Relaxed structures from a DFT study of an As vacancy near the interface of pseudomorphic Al0.25Ga0.75As on GaAs(001)

They can include metastable forms and reference structures, such as a clean host or a free molecule. Learned potentials proposed many of the starting structures, and made any amorphous part.

A periodic cell (Al12As95Ga84, charge +1), relaxed in r2SCAN:
191
Lattice="11.3359 0 0 0 11.3359 0 0 0 34.0223" pbc="T T T"
As 1.421 1.409 0.687
As 7.091 1.404 0.68
As 4.259 4.246 0.686
As 9.932 4.246 0.68
As 1.42 7.064 0.679
As 7.091 7.078 0.686
As 4.272 9.917 0.679
As 9.928 9.916 0.687
Ga 0.007 2.829 2.113
Ga 5.675 2.825 2.108
Ga 2.84 5.66 2.114
Ga 8.511 5.661 2.109
Ga 0.006 8.49 2.107
Ga 5.676 8.497 2.113
Ga 2.846 11.33 2.107
Ga 8.507 11.329 2.113
As 4.257 1.412 3.525
As 9.923 1.413 3.525
As 1.421 4.248 3.528
As 7.09 4.247 3.522
As 4.256 7.08 3.524
As 9.925 7.079 3.525
As 1.424 9.913 3.518
As 7.089 9.916 3.528
Ga 2.838 2.83 4.946
Ga 8.505 2.831 4.946
Ga 0.004 5.665 4.949
Ga 5.672 5.664 4.945
Ga 2.838 8.498 4.946
Ga 8.506 8.498 4.946
Ga 0.005 11.331 4.943
Ga 5.672 11.332 4.949
As 1.418 1.415 6.361
As 7.086 1.417 6.363
As 4.253 4.25 6.362
As 9.92 4.25 6.363
As 1.419 7.085 6.363
As 7.086 7.083 6.362
As 4.252 9.918 6.363
As 9.921 9.918 6.361
Ga 2.834 -0.001 7.782
Ga 8.503 0 7.782
Ga 0 2.833 7.782
Ga 5.668 2.834 7.783
Ga 2.835 5.668 7.783
Ga 8.502 5.668 7.783
Ga 0.001 8.502 7.782
Ga 5.668 8.501 7.782
As 4.248 1.419 9.2
As 9.917 1.419 9.2
As 1.415 4.253 9.201
As 7.083 4.253 9.2
As 4.249 7.087 9.2
As 9.917 7.088 9.2
As 1.415 9.921 9.2
As 7.083 9.921 9.201
Ga 5.664 0.003 10.619
Ga 11.333 0.003 10.618
Ga 2.831 2.836 10.619
Ga 8.498 2.837 10.618
Ga 5.665 5.671 10.618
Ga 11.333 5.672 10.619
Ga 2.83 8.505 10.618
Ga 8.499 8.505 10.619
As 1.411 1.421 12.039
As 7.079 1.423 12.038
As 4.246 4.257 12.038
As 9.912 4.257 12.038
As 1.411 7.092 12.039
As 7.079 7.09 12.038
As 4.243 9.925 12.039
As 9.914 9.925 12.039
Ga 2.825 0.006 13.458
Ga 8.495 0.007 13.453
Ga 5.661 2.841 13.456
Ga 11.329 2.84 13.453
Ga 2.828 5.674 13.453
Ga 8.495 5.674 13.456
Ga 5.661 8.508 13.453
Ga 11.33 8.51 13.457
As 4.24 1.426 14.876
As 9.908 1.428 14.875
As 1.409 4.259 14.873
As 7.076 4.26 14.88
As 4.242 7.093 14.875
As 9.909 7.096 14.876
As 1.407 9.929 14.886
As 7.076 9.927 14.873
Ga 5.658 0.008 16.284
Ga 11.319 0.016 16.296
Ga 2.822 2.845 16.291
Ga 8.493 2.842 16.294
Ga 5.657 5.679 16.293
Ga 11.327 5.678 16.284
Ga 2.828 8.508 16.295
Ga 8.491 8.513 16.291
As 1.4 1.437 17.718
As 7.067 1.424 17.711
As 4.237 4.263 17.715
As 9.911 4.268 17.711
As 1.404 7.089 17.713
As 7.072 7.099 17.715
As 4.246 9.931 17.713
As 9.898 9.935 17.718
Ga 2.818 0.01 19.116
Ga 8.474 0.012 19.135
Ga 5.654 2.844 19.122
Ga 11.323 2.861 19.135
Ga 2.819 5.675 19.134
Ga 8.491 5.681 19.122
Ga 5.66 8.516 19.133
Ga 11.325 8.517 19.117
As 4.23 1.425 20.546
As 9.898 1.437 20.544
As 7.071 4.264 20.543
As 9.91 7.105 20.546
As 1.408 9.927 20.543
As 1.401 4.275 20.585
As 4.236 7.099 20.553
As 7.059 9.935 20.585
Al 11.32 0.016 21.934
Al 5.613 0.016 21.991
Ga 2.831 2.835 21.974
Ga 8.483 2.852 21.959
Al 5.657 5.679 21.953
Al 11.319 5.72 21.989
Ga 2.822 8.515 21.964
Ga 8.499 8.504 21.973
As 1.375 1.413 23.387
As 7.058 1.429 23.374
As 4.237 4.269 23.38
As 9.906 4.277 23.373
As 7.066 7.098 23.38
As 1.406 7.158 23.439
As 4.173 9.932 23.443
As 9.921 9.961 23.384
Ga 8.483 0.026 24.782
Ga 5.638 2.831 24.786
Ga 11.31 2.852 24.781
Ga 2.801 5.663 24.792
Ga 8.503 5.696 24.786
Ga 5.672 8.535 24.791
Ga 0.029 8.641 24.862
Ga 2.683 11.3 24.875
As 4.208 1.383 26.212
As 9.947 1.389 26.192
As 1.417 4.233 26.211
As 7.096 4.238 26.2
As 4.261 7.075 26.181
As 9.951 7.126 26.212
As 7.102 9.918 26.211
Al 0.144 11.198 27.385
Al 5.678 0 27.597
Ga 2.837 2.818 27.639
Ga 8.523 2.814 27.628
Al 5.689 5.648 27.632
Al 0.001 5.658 27.598
Ga 8.519 8.501 27.639
Ga 2.998 8.339 27.799
As 1.407 1.33 28.954
As 7.089 1.405 29.026
As 4.265 4.239 29.036
As 9.931 4.248 29.026
As 7.098 7.072 29.036
As 10.009 9.931 28.952
As 1.391 7.061 29.055
As 4.276 9.945 29.056
Ga 0.002 2.783 30.407
Ga 8.555 11.334 30.406
Ga 2.816 0.003 30.464
Ga 5.682 2.823 30.464
Ga 2.861 5.64 30.476
Ga 8.514 5.655 30.464
Ga 5.697 8.476 30.476
Ga 11.333 8.521 30.463
As 1.417 4.209 31.843
As 7.128 9.919 31.843
As 4.255 1.408 31.867
As 9.932 1.405 31.861
As 7.096 4.24 31.876
As 4.259 7.078 31.88
As 9.929 7.081 31.867
As 1.427 9.91 31.883
Ga 2.843 2.823 33.299
Ga 8.513 2.823 33.297
Al 0.011 5.648 33.272
Al 5.68 5.657 33.297
Ga 2.842 8.494 33.31
Ga 8.513 8.494 33.299
Al 0.007 11.329 33.294
Al 5.689 11.325 33.272

A periodic cell (Al12As95Ga84, charge +2, net moment 1 μB), relaxed in r2SCAN:
191
Lattice="11.3359 0 0 0 11.3359 0 0 0 34.0223" pbc="T T T"
As 1.412 1.416 0.712
As 7.083 1.414 0.711
As 4.254 4.257 0.712
As 9.922 4.253 0.711
As 1.413 7.079 0.711
As 7.079 7.082 0.712
As 4.257 9.923 0.711
As 9.92 9.924 0.712
Ga 2.835 0.001 2.138
Ga 8.501 0.001 2.141
Ga -0.001 2.835 2.14
Ga 5.668 2.834 2.138
Ga 2.833 5.668 2.141
Ga 8.502 5.668 2.138
Ga 5.668 8.502 2.141
Ga 11.335 8.501 2.138
As 4.251 1.417 3.544
As 9.919 1.417 3.545
As 1.416 4.252 3.546
As 7.084 4.252 3.544
As 4.251 7.085 3.545
As 9.919 7.085 3.544
As 1.416 9.92 3.542
As 7.084 9.92 3.546
Ga 0 0 4.964
Ga 5.667 0.001 4.965
Ga 2.833 2.835 4.963
Ga 8.501 2.835 4.963
Ga -0.001 5.669 4.965
Ga 5.667 5.669 4.964
Ga 2.833 8.503 4.963
Ga 8.501 8.502 4.963
As 1.417 1.418 6.373
As 7.084 1.418 6.373
As 4.25 4.252 6.373
As 9.918 4.252 6.373
As 1.416 7.086 6.373
As 7.084 7.086 6.373
As 4.25 9.92 6.373
As 9.918 9.919 6.373
Ga 2.833 0.001 7.789
Ga 8.501 0.001 7.789
Ga -0.001 2.835 7.789
Ga 5.667 2.835 7.789
Ga 2.833 5.669 7.789
Ga 8.501 5.669 7.789
Ga -0.001 8.503 7.789
Ga 5.667 8.503 7.789
As 4.25 1.418 9.202
As 9.918 1.418 9.202
As 1.416 4.252 9.202
As 7.084 4.252 9.202
As 4.25 7.086 9.202
As 9.918 7.086 9.202
As 1.416 9.92 9.202
As 7.084 9.92 9.202
Ga -0.001 0.001 10.613
Ga 5.667 0.002 10.614
Ga 2.833 2.835 10.614
Ga 8.501 2.835 10.614
Ga 5.667 5.669 10.613
Ga 11.335 5.669 10.614
Ga 2.833 8.504 10.614
Ga 8.501 8.503 10.614
As 1.416 1.418 12.031
As 7.084 1.418 12.031
As 4.25 4.253 12.031
As 9.918 4.252 12.031
As 1.415 7.087 12.031
As 7.083 7.086 12.031
As 4.249 9.921 12.031
As 9.918 9.92 12.031
Ga 2.834 0.002 13.44
Ga 8.501 0.002 13.438
Ga 5.667 2.836 13.439
Ga 11.335 2.835 13.438
Ga 2.833 5.67 13.438
Ga 8.5 5.669 13.439
Ga 5.666 8.504 13.438
Ga 11.334 8.503 13.439
As 4.25 1.42 14.861
As 9.917 1.419 14.86
As 1.416 4.252 14.858
As 7.084 4.252 14.861
As 4.249 7.087 14.86
As 9.916 7.087 14.861
As 1.416 9.92 14.861
As 7.084 9.92 14.858
Ga 5.67 0.003 16.261
Ga 11.334 0.002 16.262
Ga 2.833 2.839 16.265
Ga 8.501 2.835 16.267
Ga 5.666 5.67 16.263
Ga 11.333 5.666 16.261
Ga 2.833 8.504 16.265
Ga 8.497 8.503 16.265
As 1.413 1.421 17.687
As 7.082 1.418 17.691
As 4.252 4.255 17.691
As 9.918 4.254 17.691
As 1.413 7.082 17.686
As 7.081 7.084 17.691
As 4.255 9.923 17.686
As 9.915 9.923 17.687
Ga 2.841 0.011 19.081
Ga 8.504 0.005 19.092
Ga 5.671 2.84 19.094
Ga 11.331 2.833 19.092
Ga 2.834 5.672 19.09
Ga 8.496 5.665 19.094
Ga 5.664 8.502 19.09
Ga 11.326 8.496 19.081
As 4.252 1.421 20.525
As 9.916 1.421 20.531
As 1.414 4.254 20.523
As 7.084 4.253 20.532
As 4.249 7.088 20.528
As 9.915 7.085 20.525
As 1.415 9.921 20.497
As 7.082 9.922 20.523
Al 5.679 0.015 21.925
Ga 8.499 2.837 21.938
Ga 2.85 2.856 21.921
Al 5.666 5.671 21.932
Al 11.321 5.658 21.925
Ga 2.819 8.517 21.898
Ga 8.481 8.486 21.922
Al 0.011 11.325 21.9
As 1.379 1.436 23.349
As 9.901 9.958 23.349
As 7.084 1.418 23.369
As 4.253 4.262 23.369
As 9.918 4.252 23.369
As 1.444 7.077 23.356
As 7.074 7.083 23.37
As 4.26 9.892 23.355
Ga 3.054 0.237 24.576
Ga 11.099 8.283 24.578
Ga 8.482 0.008 24.801
Ga 5.687 2.857 24.774
Ga 11.328 2.854 24.801
Ga 2.831 5.648 24.802
Ga 8.478 5.649 24.773
Ga 5.688 8.505 24.802
As 9.938 1.398 26.203
As 1.416 4.248 26.217
As 7.085 4.25 26.226
As 4.232 7.104 26.199
As 7.088 9.92 26.217
As 4.271 1.449 26.252
As 9.887 7.065 26.252
Al 0.006 5.649 27.637
Al 5.662 5.674 27.645
Al 5.687 11.33 27.637
Al 11.3 0.035 27.7
Ga 8.509 2.826 27.657
Ga 2.823 2.857 27.66
Ga 8.479 8.513 27.66
Ga 2.929 8.406 27.79
As 1.435 1.405 29.056
As 7.082 1.414 29.056
As 4.257 4.257 29.059
As 9.921 4.253 29.056
As 1.381 7.075 29.075
As 7.079 7.078 29.059
As 9.93 9.9 29.056
As 4.261 9.955 29.075
Ga 2.83 0.005 30.521
Ga 8.503 0.01 30.489
Ga 5.671 2.835 30.493
Ga 11.325 2.833 30.489
Ga 2.846 5.657 30.503
Ga 8.5 5.665 30.493
Ga 5.678 8.489 30.504
Ga 11.33 8.506 30.521
As 4.254 1.425 31.905
As 9.918 1.417 31.898
As 1.415 4.243 31.896
As 7.086 4.249 31.899
As 4.247 7.088 31.903
As 9.911 7.082 31.905
As 1.418 9.918 31.913
As 7.092 9.92 31.896
Al 5.671 0.002 33.322
Al 11.333 0.003 33.327
Ga 2.836 2.836 33.34
Ga 8.501 2.835 33.335
Al 5.669 5.667 33.323
Al 11.334 5.665 33.322
Ga 2.835 8.501 33.344
Ga 8.5 8.5 33.34

A periodic cell (Al12As95Ga84, charge +3), relaxed in r2SCAN:
191
Lattice="11.3359 0 0 0 11.3359 0 0 0 34.0223" pbc="T T T"
As 1.411 1.415 0.729
As 7.083 1.415 0.724
As 4.256 4.256 0.725
As 9.921 4.253 0.724
As 1.413 7.078 0.729
As 7.08 7.079 0.725
As 4.258 9.922 0.729
As 9.92 9.925 0.729
Ga 2.834 0 2.158
Ga 8.499 0.002 2.159
Ga 5.669 2.834 2.156
Ga 11.334 2.837 2.159
Ga 2.835 5.665 2.159
Ga 8.502 5.667 2.156
Ga 0 8.502 2.158
Ga 5.67 8.501 2.159
As 4.252 1.417 3.554
As 9.919 1.417 3.555
As 1.416 4.252 3.557
As 7.084 4.252 3.555
As 4.252 7.084 3.555
As 9.919 7.084 3.554
As 1.416 9.92 3.555
As 7.084 9.92 3.557
Ga 0 0.001 4.976
Ga 5.667 0.001 4.976
Ga 2.834 2.834 4.975
Ga 8.501 2.835 4.975
Ga -0.001 5.669 4.976
Ga 5.668 5.668 4.976
Ga 2.834 8.502 4.975
Ga 8.502 8.502 4.975
As 1.417 1.417 6.379
As 7.085 1.418 6.379
As 4.251 4.251 6.378
As 9.918 4.252 6.379
As 1.417 7.086 6.379
As 7.085 7.085 6.379
As 4.25 9.919 6.379
As 9.919 9.919 6.379
Ga 2.833 0 7.793
Ga 8.502 0.001 7.793
Ga 0 2.834 7.793
Ga 5.668 2.835 7.793
Ga 2.834 5.668 7.793
Ga 8.502 5.669 7.793
Ga 0 8.503 7.793
Ga 5.668 8.502 7.793
As 4.251 1.418 9.202
As 9.919 1.417 9.202
As 1.417 4.251 9.202
As 7.085 4.252 9.202
As 4.25 7.086 9.202
As 9.918 7.085 9.202
As 1.417 9.919 9.202
As 7.085 9.919 9.202
Ga 0 0 10.611
Ga 5.668 0.001 10.61
Ga 2.834 2.835 10.611
Ga 8.502 2.835 10.611
Ga -0.001 5.668 10.61
Ga 5.668 5.669 10.611
Ga 2.833 8.503 10.611
Ga 8.501 8.502 10.611
As 1.417 1.417 12.025
As 7.084 1.417 12.025
As 4.251 4.252 12.025
As 9.919 4.252 12.025
As 1.416 7.085 12.025
As 7.084 7.085 12.025
As 4.251 9.92 12.025
As 9.919 9.919 12.025
Ga 2.835 0.002 13.429
Ga 8.502 0.001 13.428
Ga 0 2.834 13.428
Ga 5.668 2.835 13.428
Ga 2.833 5.669 13.428
Ga 8.501 5.668 13.428
Ga 5.667 8.503 13.428
Ga 11.334 8.501 13.428
As 9.918 1.419 14.849
As 1.417 4.251 14.848
As 7.085 4.251 14.849
As 4.25 7.086 14.849
As 1.417 9.919 14.847
As 7.085 9.919 14.848
As 4.251 1.419 14.851
As 9.917 7.085 14.851
Ga 0 0 16.242
Ga 5.672 0.003 16.244
Ga 2.835 2.839 16.249
Ga 8.502 2.835 16.25
Ga 5.668 5.668 16.245
Ga 11.334 5.665 16.245
Ga 2.833 8.503 16.247
Ga 8.497 8.501 16.249
As 1.414 1.419 17.669
As 7.084 1.418 17.677
As 4.255 4.255 17.676
As 9.918 4.253 17.677
As 1.414 7.081 17.67
As 7.082 7.081 17.676
As 4.255 9.922 17.669
As 9.918 9.922 17.669
Ga 2.844 0.012 19.056
Ga 8.509 0.006 19.066
Ga 5.674 2.841 19.073
Ga 11.331 2.828 19.066
Ga 2.837 5.674 19.064
Ga 8.495 5.662 19.073
Ga 5.662 8.499 19.064
Ga 11.324 8.493 19.056
As 4.254 1.42 20.508
As 9.917 1.42 20.516
As 1.416 4.252 20.494
As 7.084 4.252 20.519
As 4.251 7.085 20.512
As 9.916 7.082 20.508
As 1.415 9.922 20.475
As 7.085 9.92 20.494
Al 5.691 0.014 21.891
Ga 8.501 2.835 21.915
Ga 2.853 2.864 21.887
Al 11.323 5.646 21.891
Al 5.666 5.671 21.914
Ga 2.817 8.519 21.862
Ga 8.472 8.483 21.887
Al 0.013 11.323 21.872
As 1.376 1.444 23.326
As 1.449 7.065 23.327
As 4.271 9.887 23.327
As 9.892 9.96 23.326
As 7.083 1.417 23.352
As 4.253 4.261 23.355
As 9.919 4.253 23.352
As 7.076 7.083 23.356
Ga 3.13 0.308 24.478
Ga 11.027 8.206 24.478
Ga 0.005 2.873 24.781
Ga 5.69 2.858 24.757
Ga 2.822 5.635 24.784
Ga 8.478 5.646 24.757
Ga 5.701 8.514 24.784
Ga 8.463 11.331 24.781
As 4.27 1.45 26.248
As 9.899 1.436 26.169
As 1.415 4.253 26.214
As 7.085 4.251 26.211
As 4.264 7.072 26.178
As 9.886 7.066 26.248
As 7.083 9.921 26.214
Ga 2.829 2.875 27.646
Al 0.002 5.644 27.631
Al 5.682 5.654 27.648
Ga 8.461 8.507 27.647
Al 5.692 11.334 27.631
Ga 8.484 2.852 27.662
Al 11.035 0.301 27.947
Ga 3.123 8.213 27.959
As 1.462 1.434 29.088
As 7.077 1.416 29.062
As 4.26 4.255 29.065
As 9.92 4.259 29.062
As 1.369 7.059 29.097
As 7.081 7.075 29.065
As 9.902 9.874 29.088
As 4.276 9.966 29.097
Ga 8.478 0.014 30.526
Ga 5.67 2.835 30.508
Ga 11.322 2.858 30.526
Ga 2.851 5.64 30.533
Ga 8.5 5.665 30.508
Ga 5.696 8.485 30.533
Ga 0.009 8.512 30.564
Ga 2.824 11.327 30.563
As 4.255 1.425 31.916
As 9.915 1.421 31.912
As 1.418 4.247 31.928
As 7.086 4.25 31.908
As 4.249 7.087 31.916
As 9.911 7.081 31.916
As 1.418 9.917 31.948
As 7.089 9.917 31.927
Al 5.665 0.005 33.348
Al 5.672 5.664 33.34
Al 11.331 5.671 33.348
Al 11.326 0.01 33.354
Ga 2.838 2.83 33.367
Ga 8.496 2.839 33.356
Ga 2.842 8.493 33.374
Ga 8.506 8.497 33.367

A periodic cell (Al12As95Ga84, net moment 1 μB), relaxed in r2SCAN:
191
Lattice="11.3359 0 0 0 11.3359 0 0 0 34.0223" pbc="T T T"
As 1.427 1.397 0.679
As 7.095 1.393 0.667
As 4.261 4.233 0.676
As 9.937 4.235 0.668
As 1.421 7.05 0.665
As 7.097 7.069 0.677
As 4.278 9.909 0.667
As 9.934 9.904 0.678
Ga 0.012 2.82 2.1
Ga 5.68 2.815 2.095
Ga 2.843 5.651 2.1
Ga 8.517 5.651 2.096
Ga 0.01 8.477 2.095
Ga 5.68 8.489 2.101
Ga 2.853 11.322 2.096
Ga 8.511 11.319 2.099
As 4.261 1.406 3.52
As 9.925 1.406 3.517
As 1.423 4.241 3.521
As 7.092 4.239 3.514
As 4.258 7.074 3.516
As 9.926 7.071 3.52
As 1.427 9.904 3.51
As 7.091 9.909 3.522
Ga 2.841 2.825 4.941
Ga 8.508 2.825 4.939
Ga 0.006 5.659 4.943
Ga 5.674 5.659 4.938
Ga 2.84 8.493 4.939
Ga 8.508 8.492 4.941
Ga 0.008 11.324 4.935
Ga 5.674 11.327 4.943
As 1.418 1.411 6.358
As 7.087 1.414 6.361
As 4.253 4.248 6.36
As 9.92 4.247 6.361
As 1.419 7.082 6.361
As 7.086 7.08 6.359
As 4.252 9.915 6.36
As 9.922 9.915 6.358
Ga 0.001 2.831 7.782
Ga 5.669 2.833 7.783
Ga 2.835 5.667 7.783
Ga 8.502 5.666 7.783
Ga 0.001 8.501 7.782
Ga 5.668 8.5 7.783
Ga 2.834 11.334 7.782
Ga 8.503 11.334 7.782
As 4.246 1.42 9.202
As 9.915 1.42 9.202
As 1.413 4.254 9.202
As 7.081 4.255 9.202
As 4.246 7.089 9.203
As 9.915 7.089 9.202
As 1.413 9.922 9.202
As 7.081 9.922 9.202
Ga 5.662 0.006 10.625
Ga 11.331 0.006 10.624
Ga 2.829 2.839 10.625
Ga 8.496 2.84 10.625
Ga 5.663 5.673 10.624
Ga 11.331 5.675 10.625
Ga 2.828 8.508 10.626
Ga 8.497 8.508 10.625
As 1.407 1.427 12.044
As 7.074 1.429 12.045
As 4.242 4.262 12.044
As 9.908 4.262 12.044
As 1.406 7.098 12.047
As 7.075 7.095 12.044
As 4.239 9.93 12.046
As 9.91 9.93 12.044
Ga 2.82 0.013 13.469
Ga 8.491 0.013 13.466
Ga 5.657 2.848 13.468
Ga 11.325 2.847 13.465
Ga 2.824 5.681 13.466
Ga 8.49 5.681 13.468
Ga 5.657 8.514 13.465
Ga 11.325 8.518 13.47
As 4.233 1.436 14.887
As 9.902 1.436 14.885
As 1.403 4.268 14.884
As 7.069 4.269 14.89
As 4.237 7.102 14.886
As 9.902 7.105 14.887
As 1.399 9.941 14.895
As 7.07 9.936 14.884
Ga 5.65 0.017 16.302
Ga 11.313 0.029 16.317
Ga 2.816 2.856 16.311
Ga 8.488 2.853 16.311
Ga 5.651 5.689 16.312
Ga 11.322 5.69 16.303
Ga 2.82 8.52 16.31
Ga 8.484 8.523 16.311
As 7.061 1.436 17.723
As 1.392 1.452 17.736
As 4.227 4.279 17.732
As 9.904 4.28 17.724
As 1.396 7.106 17.725
As 7.061 7.113 17.733
As 4.234 9.944 17.726
As 9.891 9.947 17.733
Ga 2.806 0.02 19.143
Ga 5.645 2.854 19.141
Ga 8.488 5.697 19.144
Ga 11.321 8.534 19.143
Ga 8.463 0.023 19.16
Ga 11.318 2.884 19.165
Ga 2.809 5.697 19.159
Ga 5.644 8.532 19.161
As 4.22 1.44 20.559
As 9.896 1.445 20.557
As 1.39 4.311 20.609
As 7.062 4.279 20.552
As 4.212 7.128 20.583
As 9.904 7.12 20.564
As 1.402 9.939 20.57
As 7.043 9.949 20.604
Al 5.583 0.017 22.021
Al 11.311 0.026 21.973
Ga 2.814 2.851 21.989
Ga 8.48 2.864 21.968
Al 5.643 5.698 21.964
Al 11.328 5.774 22.04
Ga 2.8 8.534 22.037
Ga 8.498 8.528 21.996
As 1.394 1.421 23.398
As 7.044 1.447 23.369
As 4.226 4.29 23.387
As 9.899 4.295 23.372
As 7.056 7.11 23.387
As 9.926 9.945 23.409
As 1.345 7.241 23.534
As 4.131 9.984 23.502
Ga 8.481 0.036 24.756
Ga 5.644 2.857 24.792
Ga 11.305 2.853 24.762
Ga 2.768 5.687 24.786
Ga 8.492 5.699 24.796
Ga 5.66 8.565 24.786
Ga 2.603 11.32 25.039
Ga 0.034 8.804 25.11
As 4.25 1.423 26.208
As 9.976 1.356 26.17
As 1.418 4.224 26.209
As 7.118 4.223 26.2
As 4.282 7.057 26.173
As 9.921 7.098 26.209
As 7.116 9.918 26.209
Al 0.248 11.031 27.134
Al 5.694 0.01 27.578
Ga 2.84 2.799 27.638
Ga 8.554 2.779 27.609
Al 5.703 5.626 27.628
Al 11.321 5.643 27.578
Ga 8.525 8.483 27.642
Ga 3.064 8.269 27.845
As 1.386 1.253 28.867
As 10.053 9.937 28.89
As 7.11 1.391 29.024
As 4.266 4.229 29.036
As 9.943 4.221 29.023
As 7.097 7.059 29.04
As 1.39 7.037 29.052
As 4.296 9.942 29.05
Ga 2.804 0 30.424
Ga 0.024 2.724 30.354
Ga 5.692 2.809 30.448
Ga 8.522 5.636 30.449
Ga 11.329 8.524 30.43
Ga 8.593 11.307 30.367
Ga 2.863 5.622 30.473
Ga 5.706 8.466 30.473
As 4.257 1.39 31.847
As 9.945 1.385 31.848
As 1.416 4.174 31.82
As 9.94 7.07 31.85
As 7.149 9.912 31.828
As 7.102 4.228 31.87
As 4.26 7.069 31.879
As 1.432 9.899 31.866
Al 0.018 5.628 33.247
Al 5.697 11.313 33.249
Ga 2.85 2.808 33.278
Ga 8.524 2.807 33.276
Al 5.684 5.646 33.286
Ga 2.842 8.487 33.296
Ga 8.522 8.48 33.28
Al 0.016 11.315 33.279

A periodic cell (Al12As95Ga84, charge +2, net moment 1 μB), relaxed in r2SCAN:
191
Lattice="11.3359 0 0 0 11.3359 0 0 0 34.0223" pbc="T T T"
As 1.408 1.389 0.687
As 7.075 1.385 0.674
As 4.243 4.224 0.68
As 9.917 4.223 0.68
As 1.403 7.038 0.671
As 7.077 7.059 0.687
As 4.252 9.896 0.682
As 9.914 9.896 0.685
Ga 5.665 2.809 2.102
Ga 11.332 2.812 2.11
Ga 2.829 5.643 2.106
Ga 8.501 5.644 2.106
Ga 5.664 8.481 2.111
Ga 11.331 8.469 2.1
Ga 2.832 11.313 2.107
Ga 8.494 11.313 2.106
As 4.247 1.398 3.521
As 9.912 1.398 3.52
As 1.41 4.233 3.524
As 7.078 4.232 3.517
As 4.244 7.065 3.52
As 9.914 7.064 3.522
As 1.411 9.895 3.514
As 7.078 9.902 3.524
Ga 2.832 2.82 4.944
Ga 8.498 2.82 4.943
Ga 5.665 5.653 4.942
Ga 11.333 5.654 4.947
Ga 2.83 8.487 4.943
Ga 8.499 8.488 4.944
Ga 5.665 11.323 4.946
Ga 11.333 11.318 4.94
As 1.411 1.406 6.356
As 7.08 1.408 6.359
As 4.246 4.242 6.358
As 9.913 4.241 6.359
As 1.412 7.076 6.359
As 7.079 7.075 6.357
As 4.245 9.909 6.358
As 9.914 9.909 6.358
Ga 5.665 2.829 7.784
Ga 11.334 2.828 7.783
Ga 2.832 5.663 7.784
Ga 8.499 5.663 7.784
Ga 5.665 8.497 7.784
Ga 11.334 8.497 7.784
Ga 2.831 11.331 7.783
Ga 8.5 11.331 7.784
As 4.245 1.417 9.197
As 9.914 1.417 9.198
As 1.412 4.251 9.197
As 7.08 4.251 9.197
As 4.246 7.085 9.198
As 9.914 7.085 9.197
As 1.412 9.919 9.197
As 7.08 9.919 9.197
Ga 5.666 0.005 10.625
Ga 11.334 0.004 10.625
Ga 2.832 2.839 10.625
Ga 8.5 2.839 10.625
Ga 5.666 5.673 10.625
Ga 11.334 5.674 10.626
Ga 2.831 8.507 10.625
Ga 8.5 8.507 10.625
As 1.412 1.426 12.037
As 7.08 1.427 12.038
As 4.247 4.261 12.038
As 9.914 4.261 12.037
As 1.411 7.097 12.04
As 7.08 7.094 12.037
As 4.246 9.929 12.037
As 9.915 9.929 12.039
Ga 2.832 0.015 13.465
Ga 8.5 0.015 13.464
Ga 5.667 2.849 13.467
Ga 11.334 2.848 13.462
Ga 2.833 5.683 13.464
Ga 8.5 5.683 13.465
Ga 5.666 8.516 13.462
Ga 11.334 8.519 13.47
As 4.245 1.437 14.879
As 9.914 1.438 14.876
As 1.413 4.269 14.875
As 7.082 4.271 14.881
As 4.248 7.104 14.877
As 9.913 7.105 14.879
As 1.414 9.943 14.885
As 7.081 9.936 14.875
Ga 5.667 0.021 16.297
Ga 11.334 0.033 16.306
Ga 2.831 2.859 16.303
Ga 8.504 2.859 16.305
Ga -0.001 5.69 16.297
Ga 5.668 5.695 16.304
Ga 2.836 8.524 16.304
Ga 8.496 8.525 16.304
As 7.082 1.44 17.711
As 1.406 1.46 17.727
As 4.246 4.282 17.716
As 9.919 4.284 17.719
As 1.413 7.107 17.712
As 7.079 7.114 17.725
As 4.254 9.946 17.717
As 9.917 9.947 17.713
Ga 2.826 0.028 19.123
Ga 8.505 0.032 19.132
Ga 5.672 2.867 19.125
Ga 2.833 5.701 19.138
Ga 8.508 5.704 19.142
Ga 11.331 8.527 19.13
Ga 0 2.891 19.16
Ga 5.667 8.536 19.151
As 4.241 1.452 20.535
As 7.084 4.284 20.547
As 1.416 9.942 20.543
As 9.918 1.452 20.555
As 1.401 4.339 20.596
As 4.234 7.123 20.567
As 9.926 7.121 20.567
As 7.11 9.941 20.566
Al 5.679 0.044 21.931
Ga 2.846 2.895 21.942
Ga 8.507 2.879 21.965
Al 5.665 5.702 21.957
Ga 2.775 8.501 21.989
Ga 8.536 8.533 22.009
Al 11.309 11.33 21.951
Al 0.015 5.793 22.061
As 1.374 1.463 23.344
As 7.064 1.463 23.359
As 4.235 4.307 23.382
As 9.932 4.29 23.386
As 7.087 7.104 23.383
As 4.276 9.904 23.354
As 9.957 9.947 23.441
As 1.346 7.283 23.565
Ga 3.081 0.277 24.53
Ga 8.485 0.041 24.749
Ga 5.687 2.903 24.776
Ga 11.314 2.861 24.818
Ga 2.775 5.708 24.777
Ga 8.537 5.721 24.799
Ga 5.712 8.533 24.818
Ga 0.098 8.911 25.207
As 9.937 1.371 26.192
As 4.285 1.456 26.233
As 1.419 4.253 26.215
As 7.129 4.261 26.208
As 4.268 7.069 26.179
As 9.957 7.144 26.216
As 7.13 9.922 26.214
Al 0.023 11.021 27.328
Ga 2.781 2.799 27.642
Ga 8.52 2.794 27.629
Al 5.67 5.62 27.635
Al 11.305 5.654 27.598
Al 5.696 11.309 27.598
Ga 8.491 8.445 27.658
Ga 3.026 8.262 27.855
As 1.357 1.228 28.875
As 7.079 1.393 29.032
As 4.236 4.206 29.033
As 9.924 4.223 29.029
As 9.938 9.886 29
As 1.371 7.03 29.075
As 7.063 7.036 29.054
As 4.268 9.933 29.052
Ga 11.329 2.718 30.367
Ga 2.786 11.321 30.441
Ga 8.519 11.313 30.428
Ga 5.661 2.803 30.462
Ga 2.84 5.605 30.485
Ga 8.5 5.625 30.465
Ga 5.677 8.455 30.484
Ga 11.313 8.498 30.478
As 1.393 4.158 31.827
As 4.23 1.382 31.856
As 9.919 1.381 31.86
As 7.079 4.217 31.877
As 4.237 7.054 31.883
As 9.912 7.052 31.873
As 1.414 9.892 31.881
As 7.099 9.896 31.859
Ga 2.827 2.799 33.291
Ga 8.502 2.802 33.291
Al 5.666 5.638 33.295
Al 11.333 5.611 33.262
Ga 2.825 8.473 33.307
Ga 8.499 8.471 33.299
Al 5.661 11.306 33.272
Al 11.331 11.309 33.292
